At the DFT-PBE level, CuAg3In4S8 (space group Pm, #6) (remark: doubtful: it includes the strain energy of another functional's geometry) shows an excess enthalpy over a mechanical mixture of Ama2 AgInS2 and Ama2 CuInS2 of 9.092 meV atom⁻¹.